Calculated properties

4-layer stack of H-MoTe2 in AbA BcB CaC AbA stacking, sites lettered from the bottom, anions in capitals, in an applied vertical field D/ε0, positive upward, atoms held fixed
functional: rev-vdW-DF2
remark: not checked against measurements
α⊥/(ε_0A) (electronic polarizability normalized by area A, slope of potential step vs. field): 25.60 angstrom

breakdown of Al(C2H5)I2 already adsorbed on Al-terminated θ-CuAl2(001) into co-products AlI2* and C2H5*
functional: harmonic transition-state theory on r²SCAN+rVV10//rev-vdW-DF2
remark: the same calculation in rev-vdW-DF2 missed its lab check on barriers
base-10 logarithm of the forward reaction rate constant in s⁻¹ at 200 °C: 6.5
base-10 logarithm of the forward reaction rate constant in s⁻¹ at 300 °C: 7.5
base-10 logarithm of the forward reaction rate constant in s⁻¹ at 400 °C: 8.1
log10 of the reverse rate constant in s⁻¹ at 300 °C, per site at unit coverages: 8.0
log₁₀ of the surface reaction probability per collision from the gas phase at 300 °C: 0.0

zinc blende cadmium sulphide, carbon-on-sulfur substitution (C(S))
functional: DD-RSH-CAM
remark: a charge may not be stable
E(1-/2-) - E_VBM: 2.50 eV
E_CBM - E(1-/2-): 0.18 eV

MeSO3H adsorbed on β-Si3N4(0001) with 6.0 NH2 and 6.0 NH per nm², coverage 0.67 per nm², intact
functional: r²SCAN+rVV10
remark: not checked against measurements; at best metastable, as a reacted form is lower in r2SCAN+rVV10
Ead (negative values indicate attraction to the surface): -0.53 eV

SiCl2F2 adsorbed on Ru/Si-terminated CsCl-type RuSi(110)
functional: detailed balance with unit sticking on r²SCAN+rVV10//rev-vdW-DF2
remark: the same calculation in rev-vdW-DF2 missed its lab check on binding energies
log10 of the desorption rate constant in s⁻¹ at 200 °C: 12.1
log10 of the desorption rate constant in s⁻¹ at 300 °C: 12.7
log10 of the desorption rate constant in s⁻¹ at 400 °C: 13.1

*CFO → *CF + *O over Rh(111)
functional: harmonic transition-state theory on optB88-vdW//rev-vdW-DF2
remark: the same calculation in rev-vdW-DF2 missed its lab check on barriers
base-10 logarithm of the forward reaction rate constant in s⁻¹ at 200 °C: -3.7
base-10 logarithm of the forward reaction rate constant in s⁻¹ at 300 °C: -0.8
base-10 logarithm of the forward reaction rate constant in s⁻¹ at 400 °C: 1.2
log10 of the reverse rate constant in s⁻¹ at 300 °C, per site at unit coverages: -2.3

bare TiN(100), C atom (bonded to 3 C and Ru; one of 2 alike) of intact adsorbed tricarbonyl(2,3-dimethylbutadiene)ruthenium, coverage 0.86 per nm²
functional: r²SCAN ΔSCF on r²SCAN+rVV10 geometries
remark: its lab check passed, but had no case like this; a charge-transfer final state, so the main line may lie higher
BE(C 1s) relative to the Fermi edge with single-line experimental calibration: 285.46 eV

amorphous HfO2 surface at a coverage of 6.7 OH per nm², C atom (bonded to 3 H and N; one of 8 alike) of intact adsorbed Zr(NMe2)4, coverage 0.84 per nm²
functional: r²SCAN ΔSCF on r²SCAN+rVV10 geometries
remark: not checked against measurements; one small patch, and a learned potential made the glass; at best metastable, as a reacted form is lower; a bond of the surface opens
C 1s XPS chemical shift referenced to carbon bonded to 3 H and N in gaseous tetrakis(dimethylamido)zirconium(IV): -0.48 eV
C 1s core-level shift in the initial-state approximation, referenced to C with 3 H and one N as bonded neighbors in gaseous Zr[N(CH3)2]4: 0.27 eV
final-state (screening) part of the C 1s shift (relative to C bonded to 3 H and N in gaseous Zr(NMe2)4): -0.75 eV

ruthenium aluminide (space group Pm-3m), palladium impurity atoms dissolved, rich limits set by the pure elements or spontaneous vacancies, ignoring other compounds
functional: PBEsol on r²SCAN geometries
remark: the same calculation in r2SCAN missed its lab check
equilibrium Ea for Ru-vacancy-assisted diffusion from the ground-state site, Ru-rich: 4.10 eV
activation energy for Ru-vacancy-mediated diffusion at equilibrium under Al-rich conditions, referenced to the most stable site: 2.85 eV

fcc Ir(111)/H/fcc Ir(111) junction with 12.1 H atoms per nm², listed from the bottom up, close-packed rows parallel, the two leads aligned
functional: RPBE
remark: the same calculation in r2SCAN missed its lab check; an idealized interface
work of separation for the easiest cleavage plane: 2.83 J/m^2

MoO2I2(ads) → MoOI2(ads) + O(ads) on Si-terminated Mo3Si(110)
functional: harmonic transition-state theory on optB88-vdW//rev-vdW-DF2
remark: the same calculation in rev-vdW-DF2 missed its lab check on barriers; it probably has a faster way to split
base-10 logarithm of the forward reaction rate constant in s⁻¹ at 200 °C: 5.7
base-10 logarithm of the forward reaction rate constant in s⁻¹ at 300 °C: 7.0
base-10 logarithm of the forward reaction rate constant in s⁻¹ at 400 °C: 8.0
log10 of the reverse rate constant in s⁻¹ at 300 °C, per site at unit coverages: 7.0
log₁₀ of the surface reaction probability per collision from the gas phase at 300 °C: 0.0

bare C54-TiSi2(001) slab, reaction MoCp2H2 → MoH2(C5H5)* + C5H5* (MoCp2H2 = bis(cyclopentadienyl)dihydridomolybdenum), 1.57 nm² cell
functional: r²SCAN+rVV10
remark: this method missed its lab check on barriers; a higher saddle may lie on the way; other bonds change too; the slab has a lower form
saddle-point energy relative to the isolated reactants: -1.01 eV

gas-phase protolysis Rh(MeCp)(chd) + HCl → Rh(chd)Cl + MeCpH, MeCpH: 1-methylcyclopentadiene, chd: 1,3-cyclohexadiene
functional: ωB97M-V//ωB97X-D3(BJ)
remark: this method missed its lab check on transition metals' reaction enthalpies
enthalpy change from reactants to products at 298 K: 91.0 kJ/mol
molar Gibbs energy change on reaction at 100 °C and a pressure of 1 bar: 71.7 kJ/mol
molar Gibbs energy change on reaction at 200 °C and a pressure of 1 bar: 66.9 kJ/mol
molar Gibbs energy change on reaction at 300 °C and a pressure of 1 bar: 62.2 kJ/mol
molar Gibbs energy change on reaction at 400 °C and a pressure of 1 bar: 57.7 kJ/mol

polar orthorhombic (Pca21) ZrO2 with Ba on 3.12% of the cation sites and compensating vacancies on 1.56% of the O sites, (001) film at -1% biaxial strain, one quasi-random Zr31BaO63 cell, single domain, axis 1 the long one and 3 along the polarization as counted from fluorite
functional: DFT-PBEsol
remark: not checked against measurements
substrate-clamped piezoelectric constant d33,f in the out-of-plane direction: -3.56 pm/V

Al(CH3)Cl2(ads) → Al(CH3)Cl(ads) + Cl(ads) on Al-terminated Al3Ta(110)
functional: harmonic transition-state theory on r²SCAN+rVV10//rev-vdW-DF2
remark: the same calculation in rev-vdW-DF2 missed its lab check on barriers
base-10 logarithm of the forward reaction rate constant in s⁻¹ at 200 °C: 6.8
base-10 logarithm of the forward reaction rate constant in s⁻¹ at 300 °C: 7.9
base-10 logarithm of the forward reaction rate constant in s⁻¹ at 400 °C: 8.6
log10 of the reverse rate constant in s⁻¹ at 300 °C, per site at unit coverages: 12.0
log₁₀ of the surface reaction probability per collision from the gas phase at 300 °C: 0.0

Ge(OEt)4 adsorbed on bare Cu(111), coverage 0.67 per nm², intact
functional: rev-vdW-DF2
remark: the same calculation in r2SCAN+rVV10 missed its lab check; at best metastable, as a reacted form is lower in r2SCAN+rVV10
Ead (negative values indicate attraction to the surface): -1.13 eV